Simulation summary

At the r2SCAN+rVV10 level, the band of the O-H stretch of weakly hydrogen-bonded OH bonded to Si (one mode per cell) at the reacting site after the step O-H* + Hf(OMe)4 → O-Hf(OMe)3* + MeOH on α-cristobalite SiO$_2$(101) surface with 4.9 single silanol groups per nm² (supercell cross-section 1.6 nm²) (remark: such values missed their lab check in r2SCAN+rVV10; the product may have lower forms; rough for a hydrogen-bonded group) shows an anharmonic wavenumber (Morse estimate) of 3548 cm-1.